{"formula": "Al–acac bond cleavage (Al(acac)* → Al* + acac*) on the Rh(211) facet", "case": "acac: acetylacetonate", "xc": "optB88-vdW//rev-vdW-DF2", "remark": "this method puts whole depositions too far uphill", "reaction energy (each species adsorbed separately) [eV]": 0.82}
{"formula": "methylated amorphous SiO2 (a model of SiOCH), with 2.8 Si-CH3 and 1.4 OH per nm²", "case": "reaction [C3H8Si]H* + RuO4 → [C3H8Si]ORuO2(OH)* at a full inhibitor layer of (dimethylamino)trimethylsilane (bound by SiMe3(NMe2) + H* → SiC3H9* + C2H7N; 0.7 per nm²), 1.45 nm² cell", "xc": "rev-vdW-DF2//r2SCAN+rVV10", "remark": "not checked against measurements; one patch of a glass that a learned potential made; the slab may have a lower form", "reaction energy (from the separated reactants to the adsorbed products) [eV]": -0.58}
{"formula": "COOH* → CO₂* + H* on Cu(111)", "xc": "r2SCAN+rVV10//rev-vdW-DF2", "remark": "not checked against measurements", "reaction energy (each species adsorbed separately) [eV]": -0.43}
{"formula": "amorphous oxide with a metal composition of In:Ga:Zn = 1:3:2", "case": "In atom (neighbours O at 2.04, 2.16, 2.18, 2.21, 2.21 and 2.30 Å; nearest metal Ga at 2.98 Å; 4.09 Å from the defect) at interstitial H (charge 0; as H on metal; nearest metals Zn at 1.6 Å, Ga at 2.5 Å, Zn at 2.8 Å, Ga at 3.0 Å and In at 3.2 Å)", "xc": "r²SCAN", "remark": "a learned potential made the glass; the structure isn't a minimum in HSE06; this form is never the stable one in HSE06", "net s spin on the atom (in its PAW sphere) [electrons]": -0.001, "net p spin on the atom (in its PAW sphere) [electrons]": 0.000, "net d spin on the atom (in its PAW sphere) [electrons]": 0.002}
{"formula": "gas-phase dissociation nHexNH2 → NH2CH2CH2CH2CH2 + C2H5", "case": "parent molecule: hexylamine", "xc": "PBE0-D3(BJ)//ωB97X-D3(BJ)", "remark": "not checked against measurements", "bond dissociation energy at 0 K [eV]": 3.59}
{"formula": "Si–O bond cleavage in Si(OH)₂F-OSiH₃ (SiO₂ cluster model) by HF with HCl in aqueous solution", "case": "3 further explicit waters, etchant at 1 mol/L, its parts already together, associative path", "xc": "ωB97M-V/SMD//B3LYP-D4", "remark": "this method missed its lab check", "Gibbs energy of the reactant complex relative to the separated reactants (25 °C) [kJ/mol]": 15.0, "Gibbs energy of the first transition state relative to the separated reactants (Si-F forms and H transfer, 25 °C) [kJ/mol]": 44.6, "Gibbs energy of the first intermediate relative to the separated reactants (adduct, 25 °C) [kJ/mol]": 23.8, "Gibbs energy of the second transition state relative to the separated reactants (H transfer, 25 °C) [kJ/mol]": 32.0, "Gibbs energy of the second intermediate relative to the separated reactants (adduct, 25 °C) [kJ/mol]": 31.8, "Gibbs energy of the product complex relative to the separated reactants (25 °C) [kJ/mol]": 4.6}
{"formula": "diamond cubic elemental silicon", "sg": "#227", "case": "Al(Si)-Cᵢ pair, charge 0, C2v symmetry", "xc": "r²SCAN", "mean distance from C to 2 Si neighbours (for the defect's C, 64-site cell, one k-point) [Å]": 1.809, "bond length Al-C (at the defect, 64-site cell, one k-point) [Å]": 1.879, "net spin moment [μB]": 1}
{"formula": "anatase TiO₂:Zr (1 Zr_Ti per 8 f.u.)", "case": "(101) film at -2% biaxial strain, space group Cm", "xc": "r2SCAN+rVV10", "remark": "not checked against measurements", "strain energy relative to the stress-free cell [meV per formula unit]": 23.0, "mean in-plane stress (positive if tensile) [GPa]": -5.1}
{"formula": "rutile-type TiO₂ with 2 substitutional Al on the Ti sublattice and 1 vacancy on the O sublattice per 8-formula-unit cell", "case": "lowest arrangement found, (101) film strained 50% of the way to the lattice of IrO2, space group P1, the ideal rutile cell's axes", "xc": "GGA-PBEsol", "remark": "not checked against measurements; undoped rutile TiO2 comes out much too soft; includes local shifts around the defects", "mean polar displacement of Ti along a [Å]": 0.043, "mean polar displacement of Ti along b [Å]": 0.041, "mean polar displacement of Ti along c [Å]": 0.046, "ionic polarization from formal charges [μC/cm²]": 13.5}
{"formula": "α-Al2O3", "sg": "R-3c", "case": "C on O's site next to Zr on Al's site, charge -1, C1 symmetry, atom: the defect's C, with 3 Al and 1 Zr as neighbours", "xc": "r²SCAN", "on-site force constant (stiffest axis, with all other atoms held) [eV/Å²]": 42.4, "on-site force constant (middle axis, with all other atoms held) [eV/Å²]": 30.2, "on-site force constant (softest axis, with all other atoms held) [eV/Å²]": 15.9}
{"formula": "gaseous RuOCl⁻", "case": "quintet, anion of: chlorooxoruthenium", "xc": "ωB97M-V//ωB97X-D3(BJ)", "remark": "the singlet is spin-contaminated, so the true gap may differ much", "electronic energy of the singlet relative to the quintet [eV]": 0.33}
{"formula": "amorphous In-Ga-Zn oxide (In:Ga:Zn = 4:2:3)", "case": "O atom (bonded to 1 In, 2 Ga and 1 Zn; to 1 In and 2 Ga without the defect; 3.50 Å from the defect) at interstitial H (charge +1; as a hydroxyl; nearest metals Zn at 2.5 Å, Zn at 2.5 Å, In at 2.5 Å, Ga at 2.8 Å and Ga at 2.8 Å)", "xc": "HSE06 on r2SCAN geometries", "remark": "such values missed their lab check; a learned potential made the glass", "quadrupole coupling C_Q of ¹⁷O [MHz]": 3.45}
{"formula": "gaseous pentamethoxotantalum (Ta(OMe)5)", "case": "C atom (bonded to 3 H and O; one of 5 alike), isolated molecule", "xc": "HSE06 ΔSCF on r2SCAN+rVV10 geometries", "remark": "its lab check passed, but lacked some of these elements", "core-level C 1s binding energy (from the vacuum level, calibrated to one measured line) [eV]": 291.86, "core-level C 1s binding-energy shift (relative to C bonded to 4 H in gaseous CH4) [eV]": 1.02}
{"formula": "Hf₂Ge", "sg": "#140", "case": "r2SCAN structure", "xc": "PBEsol + Boltzmann transport with a constant mean free path", "remark": "the same calculation in r2SCAN missed its lab check; so anisotropic that a polycrystal's value can lie far from the mean", "ordinary weak-field Hall coefficient at 295 K (negative if electron-like) (field along a) [×10⁻¹⁰ m³/C]": 3.40, "ordinary weak-field Hall coefficient at 295 K (negative if electron-like) (field along c) [×10⁻¹⁰ m³/C]": 10.6, "ordinary weak-field Hall coefficient at 295 K (negative if electron-like) (averaged over directions) [×10⁻¹⁰ m³/C]": 5.80}
{"formula": "gas-phase dissociation TaCl2(NMe2)⁺ → TaCl(NMe2) + Cl⁺", "xc": "ωB97M-V//ωB97X-D3(BJ)", "remark": "not checked against measurements; a ground state's spin is unsure; spin-contaminated", "dissociation energy at 0 K [eV]": 11.26}
{"formula": "gaseous RhOCl", "case": "name: chlorooxorhodium", "xc": "CCSD(T)//ωB97X-D3(BJ)", "remark": "not checked against measurements; a ground state's spin is unsure; spin-contaminated", "adiabatic ionization energy [eV]": 9.95}